With HSE06-D3//r2SCAN+rVV10, we obtain for EtCOOH adsorbed on α-cristobalite SiO2(101) with 2.4 OSiMe3 and 2.4 OH per nm² (coverage 0.61 × 10¹⁴ cm⁻², molecular state) (remark: not checked against measurements; distant slab atoms move, so it may depend on the cell's size; one of several forms of this termination; at best metastable, as a reacted form is lower in r2SCAN+rVV10) an adsorbate binding energy E<sub>b</sub> (more negative = stronger binding) of -0.84 eV.
With rev-vdW-DF2//r2SCAN+rVV10, we obtain for NH adsorbed on OH-terminated amorphous HfO<sub>2</sub> (6.7 OH nm⁻²) (coverage 0.84 × 10¹⁴ cm⁻², molecular state) (remark: not checked against measurements; one small patch, and a learned potential made the glass; a bond of the surface opens) an adsorbate binding energy E<sub>b</sub> (more negative = stronger binding) of -2.33 eV.
Calculations on (1,5-cyclooctadiene)(ethylcyclopentadienyl)iridium adsorbed on hydroxylated α-Al2O3(0001), with 15.3 bridging OH per nm² (coverage 0.73 × 10¹⁴ cm⁻², molecular state) with rev-vdW-DF2//r2SCAN+rVV10 (remark: not checked against measurements) yield an adsorbate binding energy E<sub>b</sub> (more negative = stronger binding) of -0.80 eV.
With ωB97M-V//r2SCAN+rVV10, we obtain for Hf(NEtMe)4 adsorbed on Si(100)-(2×1), with one OH and one H on each dimer, and every OH on the same side of the row (coverage 0.42 × 10¹⁴ cm⁻², molecular state) (remark: not checked against measurements; at best metastable, as a reacted form is lower in r2SCAN+rVV10) an adsorbate binding energy E<sub>b</sub> (more negative = stronger binding) of -1.06 eV.